First-principles data

Formula; Space group; Method; Remark; net magnetization [μB per atom]
Rb2CdNiF6; Fm-3m; B1WC; not the ground state; 0.20
Co1 Pd2 Pt1; R3m; r²SCAN; -; 0.76